When interstitial N next to interstitial N in wurtzite GaN in P63mc (charge 0, C1 symmetry, local vibrational mode: the 3rd highest of 7 found about its light atoms) is calculated with r²SCAN, the normalised kinetic energy distribution (KED) weight in the mode for a neighbouring N atom 1.36 Å away from the defect's N is 0.40, the KE(N)/KE(mode) for one of the defect's two N atoms is 0.38, the fractional contribution to the mode's kinetic energy from the defect's other nitrogen atom is 0.20 and the angle between the c axis and the displacement of one of the two N atoms in the defect is 86 °.
When interstitial F next to interstitial O in diamond-cubic Ge in Fd-3m (at the measured lattice, charge +1, Cs symmetry, local vibrational mode: the highest of 4, an asymmetric Ge-O-Ge stretch) is calculated with r²SCAN, the fraction of the mode's kinetic energy localized on the defect's O atom is 0.89, the kinetic energy fraction of the mode localized on a Ge neighbor at 1.76 Å from the defect O is 0.07, the kinetic energy fraction of the mode localized on a Ge neighbor at 1.82 Å from the defect O is 0.03 and the angular deviation from ⟨111⟩ of the motion of the oxygen atom in the defect is 21 °.
We ran r²SCAN on a N atom occupying an O lattice site next to an Al atom occupying a La lattice site in A-type lanthana (charge -1, at a 4-fold site of O, C1 but nearly Cs symmetry, local vibrational mode: the highest of 4, shared by the defect's Al and N) and found that its fraction of the mode's kinetic energy localized on the defect's N atom is 0.72, its fraction of the mode's kinetic energy localized on the defect's Al atom is 0.21, its fractional contribution to the kinetic energy of the mode from one oxygen atom located 1.84 Å from the defect aluminum is 0.03 and its polar angle θ of the displacement relative to c (defect N) is 78 °.
When O on P's site next to P on In's site in zinc-blende InP in F-43m (charge +3, C3v symmetry, local vibrational mode: the 5th highest of 5 found about its light atoms, 2-fold degenerate, in a phonon gap) is calculated with r²SCAN, the fraction of the mode's kinetic energy on one P atom 2.28 Å from the defect P (largest among 3 such atoms) is 0.21, the weight in the mode's kinetic energy distribution (KED) of a single P at 2.28 Å from the defect P, 2nd highest of 3 such atoms is 0.21, the proportion of the mode's vibrational kinetic energy localized on one P neighbor 2.28 Å from the P of the defect (3rd highest of 3 such neighbors) is 0.20, the fraction of the mode's kinetic energy localized on the defect's O atom is 0.19 and the fraction of the mode's kinetic energy localized on the defect's P atom is 0.07.
When a S-on-Zn antisite defect in sphalerite (zinc sulphide) (charge +1, Cs but nearly C2v symmetry, local vibrational mode: the 3rd highest of 3, mostly of atoms other than the defect's S, in a phonon gap) is calculated with r²SCAN, the fractional contribution of a nearby sulfur atom to the kinetic energy of the mode (greater of 2 such contributions) is 0.20, the fraction of the mode's kinetic energy on a nearby S atom (smaller contribution of 2 such atoms) is 0.19, the fraction of the mode's kinetic energy on an S atom 2.13 Å from the defect S (larger fraction of 2 such atoms) is 0.15, the E_kin(atom)/E_kin(mode) for S at 2.13 Å from the defect S (smaller ratio of 2 such atoms) is 0.14 and the fraction of the mode's kinetic energy localized on the defect's S atom is 0.08.
When a Si atom occupying a Ga lattice site next to an O atom occupying a P lattice site in cubic gallium(III) phosphide (charge 0, Cs symmetry, local vibrational mode: the 6th highest of 6, in a phonon gap) is calculated with r²SCAN, the kinetic energy fraction of the mode localized on a P neighbor at 2.38 Å from the defect Si is 0.34, the fraction of the mode's kinetic energy localized on the defect's Si atom is 0.14, the kinetic energy distribution (KED) fraction for one gallium atom in the vicinity of the defect is 0.07, the kinetic energy fraction of the mode localized on a Ga neighbor at 1.97 Å from the defect O is 0.06 and the fraction of the mode's kinetic energy localized on the defect's O atom is 0.03.
When interstitial H next to a C atom occupying an As lattice site in zinc-blende aluminum arsenide in F-43m, cubic (charge -2, C2v symmetry, local vibrational mode: the 14th highest of 14, mostly of atoms other than the defect's H and C, in a phonon gap) is calculated with r²SCAN, the fraction of the mode's kinetic energy on an Al atom 1.79 Å from the defect's H (larger fraction of 2 such atoms) is 0.19, the fraction of the mode's kinetic energy on an Al atom 1.79 Å from the defect's H (smaller fraction of 2 such atoms) is 0.18, the fraction of the mode's kinetic energy on an Al atom 1.98 Å from the defect's C (larger fraction of 2 such atoms) is 0.07, the fraction of the mode's kinetic energy localized on the defect's C atom is 0.06 and the fraction of the mode's kinetic energy on an Al atom 1.98 Å from the defect's C (smaller fraction of 2 such atoms) is 0.03.
When C on O's site next to interstitial H in HfO2 in Pca21 (charge +1, at a 3-fold site of O, C1 symmetry, local vibrational mode: the highest of 4, mainly a stretch of C-H) is calculated with r²SCAN, the fraction of the mode's kinetic energy localized on the defect's H atom is 0.93 and the fraction of the mode's kinetic energy localized on the defect's C atom is 0.07.
When a Sr atom occupying a Hf lattice site next to a N atom occupying an O lattice site in HZO (HfZrO4) in Pc, monoclinic (polar orthorhombic phase, Hf and Zr in alternate (001) planes, charge +1, at a 3-fold site of O, C1 symmetry, local vibrational mode: the only one) is calculated with r²SCAN, the fraction of the mode's kinetic energy localized on the defect's N atom is 0.57, the fraction of the mode's kinetic energy on an O atom 1.47 Å from the defect's N (larger fraction of 2 such atoms) is 0.29 and the fraction of the mode's kinetic energy on an O atom 1.47 Å from the defect's N (smaller fraction of 2 such atoms) is 0.13.
When interstitial O next to interstitial C in 4H-silicon carbide (4H polytype, charge -2, C1 symmetry, local vibrational mode: the highest of 4 found about its light atoms) is calculated with r²SCAN, the fraction of the mode's kinetic energy localized on the defect's C atom is 0.51, the proportion of the vibrational mode's kinetic energy localised on one carbon atom 1.47 Å from the defect's carbon is 0.42, the kinetic energy fraction of the mode localized on a Si neighbor at 1.74 Å from the defect C is 0.03 and the polar angle θ of the displacement relative to c (defect C) is 72 °.